First-principles data

r²SCAN run on orthorhombic rhodium germanide finished: average vacancy-set energy = 1.80 eV
r²SCAN run on Gd7YNb8O32 (#5) finished: ρ_calc = 6.69 g/cm3, energy relative to competing phases = 0 meV per atom, cohesive energy = 7.06 eV atom⁻¹
r²SCAN run on Y2MgSe4 (Fd-3m) (remark: no self-trapped carrier was found) finished: self-trapped hole (STH) binding energy = 0.00 eV
HSE06, as a correction to r2SCAN+rVV10 run on Zn2TeI3 (P21/c), (10-2) surface, against: TiO2 finished: E_vac − E_VBM (HSE06) = 6.85 eV, E_vac − E_C (HSE06) = 4.03 eV
r2SCAN+rVV10 run on Zr2CuSi2 (#12) finished: atomic volume = 16.2 Å³ per atom
RPBE run on calcite LuBO3 (R-3c), compare: structure finished: RPBE band gap = 5.01 eV
r2SCAN, against HSE06's band edges run on BN (F-43m), Ge on N's site finished: acceptor ionisation energy (E_A − E_V) = 3.29 eV, distance of the deepest charge transition level from the closer band edge = 2.51 eV, photon energy ħω_max at the maximum of the defect emission band = 1.91 eV, classical capture barrier height in the configuration coordinate diagram = 1.53 eV
r²SCAN run on Ta3Ru4Cu (#229) finished: incompressibility = 266 GPa